## hexagonal Zr3Ir2Sn3 in P-62m
DFT (r2SCAN) results
zirconium 4d density of states at the Fermi energy per eV per zirconium atom: 0.75
iridium 5d density of states at the Fermi energy per eV per iridium atom: 0.60
tin 5s density of states at the Fermi energy per eV per tin atom: 0.054
tin 5p density of states at the Fermi energy per eV per tin atom: 0.26

## hexagonal Ti4GaSiN2 in P-6m2
DFT (r2SCAN) results
titanium 3d density of states at the Fermi energy per eV per titanium atom: 0.80
gallium 4s density of states at the Fermi energy per eV per gallium atom: 0.006
gallium 4p density of states at the Fermi energy per eV per gallium atom: 0.14
silicon 3p density of states at the Fermi energy per eV per silicon atom: 0.19
nitrogen 2p density of states at the Fermi energy per eV per nitrogen atom: 0.049

## monoclinic PdAu3I8 in C2/m
r²SCAN+rVV10 results
palladium 4d density of states at the Fermi energy per eV per palladium atom: 0.082
gold 5d density of states at the Fermi energy per eV per gold atom: 0.49
iodine 5p density of states at the Fermi energy per eV per iodine atom: 0.52

## YCo4Ga in F-43m
DFT (r2SCAN) results
yttrium 4d density of states at the Fermi energy per eV per yttrium atom: 0.37
cobalt 3d density of states at the Fermi energy per eV per cobalt atom: 1.33
gallium 4s density of states at the Fermi energy per eV per gallium atom: 0.036
gallium 4p density of states at the Fermi energy per eV per gallium atom: 0.60